Calculated properties

wurtzite zinc selenide(10-10) surface, 13.8 Å film | PBE+U | ionization energy 5.86 eV; vs experiment: ZnSe (F-43m): ionisation energy = 6.82 eV (vacuum-cleaved surface)
ZrSn2S3Se3 (space group Cm), sheet, 2 layers | r2SCAN+D3(BJ) (remark: doubtful) | ionization energy 6.13 eV